Simulation summary

## CoGe2, (100) thin film, about 7 Å thick, with Ir for the outermost Co
HSE results
theoretical band gap: 0.00 eV

## TiZrTe3 (space group P2_1/m, #11)
r²SCAN+D3(BJ)-ATM results
theoretical band gap: 0.00 eV

## WSTe (space group R3m), sheet, 4 layers
GW (G0W0 from r²SCAN) results
theoretical band gap: 0.90 eV

## Hf3MgN(110) (space group Cmcm, #63), 12.5 Å film
r²SCAN results
theoretical band gap: 0.00 eV